Compound & Space group & Case & Theory & Mean density of states in a window of roughly ±0.4 eV centred on E$_F$ [states/eV per atom] & Spin polarisation in the vicinity of the Fermi level [%] & Total magnetization of the cell [Bohr magnetons] & Maximum local spin moment [Bohr magnetons] \\
\hline
Fe$_3$PtNi$_8$ & P2/m, #10 & neutral Pt-on-Ni antisite defect (site 5 of 5), calculated in a cell of 24 atoms & DFT-PBEsol & 0.903 & -57.11 & 27.97 & 2.903 \\